Computed values

Crystal, System, Method, Remark, Result
splitting of adsorbed SiClOCH₃ into adsorbed SiOCH₃ and one chlorine adatom on the silicon-terminated (210) face of HfSi (axis lengths b < c < a), -, RPBE//rev-vdW-DF2, not checked against measurements, "surface reaction energy ΔE, each adsorbate in its own cell -0.34 eV"
"Ge(110), with one F on each top Ge atom", "etch step (*Ge)GeF3 + HF(g) → *GeH + GeF4(g) (HF breaking the last Ge-Ge back bond; once the site has reacted with 2 F2), 1.36 nm² cell", rev-vdW-DF2//r2SCAN+rVV10, not checked against measurements; may include the relief of strain in an etched pit; other bonds change too, ΣE(isolated products) − ΣE(isolated reactants) -0.27 eV; energy of reaction from infinitely separated reactants to surface-bound products prior to desorption -0.57 eV; desorption energy E_des of the volatile product 0.31 eV
"Si₃H₈(ads) → SiH₃SiH₂SiH₂(ads) + H(ads) on CoSi₂(111) (Si termination, Cl precoverage 9.0 nm⁻²)", 1.12 nm² cell, RPBE//rev-vdW-DF2, "not checked against measurements; the surface itself rearranges; the layer rearranges into a higher form than its reference, and a lower one may exist; may include a further rebuilding of the surface", "surface reaction energy ΔE, each adsorbate in its own cell 1.71 eV"
decomposition of adsorbed Ir(CH₂CHCH₂)(CO) to adsorbed Ir(CO) and adsorbed CH₂CHCH₂ on the Ir(100) surface, -, optB88-vdW//rev-vdW-DF2, this method puts whole depositions too far uphill, "surface reaction energy ΔE, each adsorbate in its own cell -0.09 eV"
reaction Al(acac)(CH3)* → Al(CH3)* + acac* on Al/Cu-terminated η2-CuAl(001) (axes b < c < a), acac: acetylacetonate, RPBE//rev-vdW-DF2, this method puts whole depositions too far uphill, "surface reaction energy ΔE, each adsorbate in its own cell 0.67 eV"
the reaction N2O* → N2* + O* on Rh(111) precovered with 2.5 Me-amd per nm², "1.57 nm² cell, Me-amd: N,N'-dimethylacetamidinate", optB88-vdW//rev-vdW-DF2, not checked against measurements, "surface reaction energy ΔE, each adsorbate in its own cell -2.39 eV"
decomposition of surface-bound HCHO to surface-bound HCO and H on Ru(0001) with 2.9 coadsorbed PF₃ per nm², 1.02 nm² cell, r2SCAN+rVV10//rev-vdW-DF2, not checked against measurements, "surface reaction energy ΔE, each adsorbate in its own cell -0.40 eV"
4H-SiC(11-20) (rest of the surface covered with H), "reaction SiH2Cl* + H* → SiH2* + HCl(g) (elimination from an adsorbed fragment; the group's Cl leaves with the other site's H) at two bonded surface atoms (Si-SiH2Cl and C-H), 1.07 nm² cell", RPBE//r2SCAN+rVV10, not checked against measurements; the reference surface relaxed to a lower form, "reaction energy ΔE with the products at infinite separation 2.59 eV; energy change to the adsorbed products, before desorption 2.63 eV; E_des of the gas-phase product -0.04 eV"
α-AlF3(01-12) at its fivefold site, "ligand transfer F* + GaCl3 → Cl* + GaFCl2, which hands Cl to a top Al atom (originally bonded to 5 F), 1.92 nm² cell", r2SCAN+rVV10, not checked against measurements; the ligand ends on another atom, E(separated products) − E(most strongly bound state found) 2.82 eV
AlBrCl* → AlCl* + Br* on the Al-terminated D0₂₃ ZrAl₃(110) surface, -, rev-vdW-DF2, this method puts whole depositions too far uphill, "surface reaction energy ΔE, each adsorbate in its own cell 0.07 eV"
reaction Cu(Cp)* → Cu* + (Cp)* on Cu(111), -, optB88-vdW//rev-vdW-DF2, this method puts whole depositions too far uphill, "surface reaction energy ΔE, each adsorbate in its own cell 0.21 eV"
α-cristobalite SiO2(101) with 4.9 single silanols per nm², "reaction O-SiHCl2* + OH → O-SiCl2* + H2O (hydrogen abstraction by a radical; following O-H* + SiHCl3 → O-SiHCl2* + HCl; the grafted Si is bonded to one O of the surface), 1.63 nm² cell", HSE06-D3(BJ)//r2SCAN+rVV10 with a ωB97M-V cluster correction, not checked against measurements, "final-state energy with the by-product desorbed, referenced to the isolated reactants -1.10 eV; net energy change for adsorption plus surface reaction, starting from separated reactants and excluding product desorption -1.48 eV; E_des of the gas-phase product 0.38 eV"
the reaction Ti(CH2)* → Ti* + CH2* on Si/Ti-terminated Ti5Si3(0001), -, rev-vdW-DF2, this method puts whole depositions too far uphill; the program warned about an electronic state, "surface reaction energy ΔE, each adsorbate in its own cell -0.28 eV"
the reaction Mo(cyclo[CCHCHCHCHCH])* → Mo* + cyclo[CCHCHCHCHCH]* on Mo/Si-terminated tetragonal MoSi2(110), -, r2SCAN+rVV10//rev-vdW-DF2, this method puts whole depositions too far uphill, "surface reaction energy ΔE, each adsorbate in its own cell 1.48 eV"
reaction Mo(C6H6)2* + O* → Mo(cyclo[CCHCHCHCHCH])(C6H6)* + OH* on Mo(111), -, optB88-vdW//rev-vdW-DF2, "this method puts whole depositions too far uphill; an adsorbate's ring lies on the surface, and has nearly left its metal", "surface reaction energy ΔE, each adsorbate in its own cell -3.15 eV"
"hydroxylated monoclinic HfO2(-111), with 2.3 terminal OH and 2.3 bridging OH per nm²", "reaction O-H* + O-Sn(NMe2)3* → (O)2Sn(NMe2)2* + HNMe2 (later ligand exchange; following O-H* + Sn(NMe2)4 → O-Sn(NMe2)3* + HNMe2; the grafted Sn is bonded to two O of the surface), 1.31 nm² cell", RPBE//r2SCAN+rVV10, not checked against measurements; other bonds change too, ΔE_rxn (separated products) 0.64 eV; desorption energy of the gas-phase product 0.24 eV